Calculated properties

Compound & Symmetry & Method & Result & expt. \\
\hline
Ge$_2$SiTe$_3$ & P3m1, no. 156 & r2SCAN, averaged at 300 K & average hole effective mass 0.17 mₑ & - \\
AgHg2AsO4 & Pbam & r2SCAN, averaged at 300 K & average hole effective mass 0.84 mₑ & - \\
ZnGa$_2$SiN$_4$ & I-42m, no. 121 & r2SCAN, averaged at 300 K & average hole effective mass 1.57 mₑ & - \\
Zn₂GaPS₂ & Imm2 & r2SCAN+rVV10, averaged at 300 K & average hole effective mass 0.53 mₑ & - \\
Si$_5$H$_4$ & Imm2, no. 44 & r2SCAN, averaged at 300 K & average hole effective mass 0.39 mₑ & - \\
K2Mn2SbP & P4mm & r2SCAN, averaged at 300 K & average hole effective mass 0.65 mₑ & - \\
ottemannite Sn$_2$S$_3$ & Pnma, no. 62 & a calculation of effective masses (r2SCAN on HSE06+D3's structure, without spin-orbit coupling) & average hole effective mass 0.81 mₑ; m*$_{DOS}$,e 2.50 mₑ; smallest principal value of the conduction-band effective mass tensor 0.37 mₑ; heaviest principal electron mass 2.47 mₑ; splitting between the lowest and next conduction bands at the conduction band minimum 0.04 eV; DOS effective mass m$_d$* for holes 1.36 mₑ & - \\
InI & Cmcm, no. 63 & r2SCAN+rVV10, averaged at 300 K & average hole effective mass 0.25 mₑ & - \\
HgIn$_2$Se$_4$ & Pc, no. 7 & r2SCAN+rVV10, averaged at 300 K & average hole effective mass 1.23 mₑ & - \\
γ′-GaSe & - & r2SCAN+D4, averaged at 300 K & average hole effective mass 0.38 mₑ & GaSe (phase not stated): hole mass 0.5 m_e (density-of-states, approximate value, p-type, Hall constant) \\
Ge$_4$Te$_3$I$_2$ & P-3m1, no. 164 & r2SCAN+rVV10, averaged at 300 K & average hole effective mass 0.10 mₑ & - \\
ScI3 & R-3 & r2SCAN+rVV10, averaged at 300 K & average hole effective mass 1.14 mₑ & - \\